{"compound": "I4BrCl", "space_group": "P1", "method": "r2SCAN", "hole mass (harmonic mean over directions) [m_e]": 2.273}
{"compound": "BaSr2O3", "space_group": "Immm", "method": "AM05", "remark": "doubtful", "hole mass (harmonic mean over directions) [m_e]": 0.894}